substitutional Mg on the Al site at the Σ5(310)[001] symmetric tilt grain boundary of CsCl-type NiAl, boundary loaded with 1.29 solute atoms per nm² by RPBE (remark: not checked against measurements) → E_seg at the most stable site vs. the same site type in bulk NiAl (negative if bound) -0.37 eV